HSE06 on r2SCAN geometries predicts that an O atom (bonded to 1 In, 1 Ga and 1 Zn at 1.81 to 2.34 Å) in amorphous In-Ga-Zn oxide (In:Ga:Zn = 1:1:4) (defect-free, quenched sample 4) (remark: such values missed their lab check; a learned potential made the glass) has an electric quadrupole coupling constant C_Q of the O-17 nucleus of 4.91 MHz.
r2SCAN predicts that an O atom (bonded to 2 In and 1 Ga; to 3 In and 1 Ga without the defect; 2.64 Å from the defect) at an O vacancy (charge +2; the missing O was bonded to 3 In and 1 Ga; nearest metals In at 2.2 Å, Ga at 2.3 Å, In at 2.5 Å, In at 2.6 Å and Ga at 3.8 Å) in a-InGaO (In:Ga = 1:1) (remark: such values missed their lab check; a learned potential made the glass) has an electric quadrupole coupling constant C_Q of the O-17 nucleus of 4.65 MHz and a quadrupole asymmetry parameter η of 0.28.
HSE06 on r2SCAN geometries gives an O atom (bonded to 1 In and 2 Zn; 3.36 Å from the defect) at an O vacancy holding one H (charge -1; as H on metal; the missing O was bonded to 2 In, 1 Ga and 1 Zn; nearest metals In at 2.0 Å, Zn at 2.0 Å, Ga at 2.5 Å, In at 2.6 Å and Zn at 3.1 Å) in amorphous In-Ga-Zn-O (In:Ga:Zn = 1:3:6) (remark: such values missed their lab check; a learned potential made the glass; the structure isn't a minimum in HSE06; metals trap two of the electrons, and in HSE06 such forms are almost never as stable as charge +1; includes a lasting rearrangement of the glass) an electric quadrupole coupling constant C_Q of the O-17 nucleus of 5.02 MHz.
LAK on r2SCAN geometries predicts that an O atom (bonded to 1 In, 1 Ga and 1 Zn at 1.81 to 2.04 Å) in amorphous In-Ga-Zn-O (In:Ga:Zn = 2:2:1) (pristine, quenched model 5) (remark: such values missed their lab check; a learned potential made the glass) has an electric quadrupole coupling constant C_Q of the O-17 nucleus of 5.90 MHz.